Computed values

When Ag1 Co2 Ru1 [P3m1] (at 6 GPa) is calculated with r²SCAN, the change in cell volume is -2.947 %.